First-principles data

| Compound | Space group | Functional | Plasma frequency [eV] | Rms Fermi velocity [×10⁵ m/s] | Resistivity times mean free path [×10⁻¹⁶ Ω m²] | Lowest plasma frequency [eV] | Highest plasma frequency [eV] | Resistivity times mean free path along best axis [×10⁻¹⁶ Ω m²] |
|---|---|---|---|---|---|---|---|---|
| Au$_{4}$Pd$_{4}$Ti | I4/mmm, no. 139 | r2SCAN | 4.54 | 7.11 | 18.3 | 4.36 | 4.87 | 16.5 |
| IrLa$_{6}$P$_{2}$S$_{3}$ | C2/m, no. 12 | r2SCAN+rVV10 | 2.17 | 3.22 | 37.7 | 1.46 | 2.62 | 25.4 |